Calculated properties

PBE+D3(BJ) predicts that a two-dimensional (2D) nanosheet of Hf3S5Se (R3) (2 layers thick) has a VBM depth below vacuum of 6.12 eV.
DFT-r2SCAN predicts that the (11-20) face of ordered Si0.5Ge0.25Sn0.25 (P3m1) (H-capped slab of thickness 6.1 Å) has a VBM depth below vacuum of 5.18 eV.
RPBE predicts that the (11-20) face of ordered Cd0.5Hg0.5Se0.5Te0.5 (R3m) (8.9 Å slab) has a VBM depth below vacuum of 5.21 eV.
PBE0@PBE gives a two-dimensional (2D) nanosheet of 1T-HfS2 (1L nanosheet) a VBM depth below vacuum of 7.28 eV.
HSE06@PBE predicts that the (11-20) surface of SnSi3 (R3m) (4.0 Å film, hydrogen-capped) has a VBM depth below vacuum of 5.43 eV.
rev-vdW-DF2 gives a two-dimensional (2D) nanosheet of matlockite-type BiOI (2 layers thick) a VBM depth below vacuum of 6.45 eV.
HSE06@PBE gives the (110) face of zinc blende Si0.5Ge0.5 (H-capped slab of thickness 5.9 Å) a VBM depth below vacuum of 5.07 eV.
DFT-HSE06 gives the (001) face of YInN2 (I4_1/amd) (4.6 Å slab) (remark: doubtful: the step to a band edge, which was taken from another method's bands, may not hold here) a VBM depth below vacuum of 4.06 eV.
RPBE predicts that the (0001) face of β-Si3N4 (7.3 Å slab) has a VBM depth below vacuum of 5.58 eV.
DFT-PBEsol gives the (101) face of β-BaZn2As2 (3.9 Å slab) a VBM depth below vacuum of 4.01 eV.
PBE0@PBE predicts that the (100) face of ZrO2 (Pca2_1) (10.5 Å slab) (remark: doubtful: a label or description may not fit the structure that was computed) has a VBM depth below vacuum of 8.92 eV.
r2SCAN+D3(BJ) predicts that a two-dimensional (2D) nanosheet of monoclinic InSe (2 layers thick) has a VBM depth below vacuum of 5.65 eV.
DFT-PBEsol gives a two-dimensional (2D) nanosheet of WSeTe a VBM depth below vacuum of 4.85 eV.
DFT-PBEsol gives the (11-20) face of Ca2NCl (P-3m1) (7.2 Å slab) a VBM depth below vacuum of 2.13 eV.
PBE+D4 gives the (11-20) face of ordered NaCl0.5Br0.5 (R-3m) (11.9 Å slab) a VBM depth below vacuum of 6.05 eV.
DFT-r2SCAN predicts that the (110) face of CaBrCl (P2/m) (3.5 Å slab) has a VBM depth below vacuum of 6.70 eV.